Computed values

compound; space group; case; functional; remark; ΔEf [eV atom⁻¹]
ScAlB4; P6/mmm; superlattice period 2 + 2; DFT (LDA); doubtful: it includes the strain energy of another functional's geometry; -0.51
Cs3YNb2O8; P-3m1; -; DFT-PBEsol; -; -2.66
PbTi4O9; C2; -; DFT-PBEsol; -; -2.81
Bi2SSe2; C2/m; -; rVV10; -; -0.37